HfSnZr(100) surface [#62], slab thickness = 11.7 Å / GAM (remark: doubtful: it includes the strain energy of another functional's geometry) / surface energy: 2.05 J/m^2
In2O5Zn2(11-20) surface [#160], slab thickness = 6.9 Å / PBEsol+D3 / surface energy: 1.21 J/m^2